Calculated properties

With HSE06, we obtain for HfNiCuAl (space group No. 44) an electronic DOS in a window of about ±0.4 eV centered on the Fermi energy of 0.322 states/eV per atom.
With LDA, we obtain for IrPt3Sn8 (space group No. 221) (remark: doubtful) an electronic DOS in a window of about ±0.4 eV centered on the Fermi energy of 0.399 states/eV per atom.
Calculations on RhNiIn2 (space group No. 123) with PBEsol yield an electronic DOS in a window of about ±0.4 eV centered on the Fermi energy of 0.570 states/eV per atom and a highest phonon frequency at q = 0 for the cell used in the calculation of 225.9 cm-1.
Calculations on Ta2NbPd6Al3 (space group No. 65) with HISS+SOC yield an electronic DOS in a window of about ±0.4 eV centered on the Fermi energy of 0.453 states/eV per atom and a NbPd2Al–TaPd2Al mixing energy (P4/mmm endmembers as reference) of -2.578 meV per atom.
With r2SCAN+SOC, we obtain for Ca3LaFe4C4 (space group No. 107) an electronic DOS in a window of about ±0.4 eV centered on the Fermi energy of 0.706 states/eV per atom.
Calculations on V3ReW2P6 (space group No. 162) with r2SCAN+SOC yield an electronic DOS in a window of about ±0.4 eV centered on the Fermi energy of 0.430 states/eV per atom and a VWP2–VReP2 mixing energy (P-3m1 endmembers as reference) of -8.345 meV per atom.
With r2SCAN+SOC, we obtain for Y2Ag3Pt3P2 (space group No. 42) an electronic DOS in a window of about ±0.4 eV centered on the Fermi energy of 0.369 states/eV per atom and an YPt3P–YAg3P mixing energy (P4mm endmembers as reference) of 97.27 meV per atom.
With AM05, we obtain for Mg5NbO6 (space group No. 12) (remark: doubtful: a missing or small moment may come from starting with too little spin, or none) an electronic DOS in a window of about ±0.4 eV centered on the Fermi energy of 0.582 states/eV per atom.